Calculated properties

DFT-PBEsol run on famatinite-type InGa3P4, Ge replacing In (GeIn), 1 in every 4 substituted finished: calculated widest gap near the Fermi level = 0.792 eV, calculated gap between filled and empty levels = 0.000 eV
rVV10 run on TiGeSe6 (P-1), Y replacing Ti (YTi), 1 in every 4 substituted finished: substitution energy = -0.36 eV
DFT-PBEsol run on NiAu4 (I4/m), (110)-oriented surface, 8.9 Å thick finished: work function = 5.20 eV
DFT-HSE06 run on TiNbSi (P-62m), (10-10)-oriented surface, 11.7 Å thick (remark: doubtful: it includes the strain energy of another functional's geometry) finished: surface energy = 2.71 J/m2
DFT-PBEsol run on RuRh2NiAl4 (Amm2), Co substituting for Ni, 1 in 4 finished: substitution energy = 0.04 eV
DFT-HSE06 run on Ti2Cu3Al (P6_3/mmc), neutral Al on the Ti site (AlTi), 36 atoms per supercell finished: density of states within about 0.4 eV of the Fermi level = 0.416 states/eV per atom, spin polarisation near the Fermi level = -0.24 %, net spin moment of the cell = 17.03 μB, largest spin moment on one atom = 1.312 μB
r2SCAN+D3(BJ)-ATM run on In3AlAs4 (I-42m), neutral vacant In site (VIn) (site 1 of 2), 40-site supercell, all Δμ = 0 relative to the elemental phases (remark: doubtful) finished: formation energy = 4.16 eV
DFT-r2SCAN run on Y2CS (P63/mmc), (11-20) surface, 3.7 Å film finished: electron affinity = 1.93 eV
DFT-r2SCAN run on FeP4, (110) film, about 9 Å thick, with Sb for the outermost P finished: ionization energy = 4.66 eV
DFT-HSE06 run on Hf3TaRh2 (P4/mmm), (110)-oriented surface, 4.6 Å thick (remark: doubtful: it includes the strain energy of another functional's geometry) finished: surface energy = 1.81 J/m2
B1WC run on Cd2SeS (Cmmm) finished: volume = 27.6 Å³/atom
DFT-HSE06 run on ZrTiAs2Te2 (Imm2), neutral Zr-on-Ti antisite, 30-atom cell finished: density of states within about 0.4 eV of the Fermi level = 0.143 states/eV per atom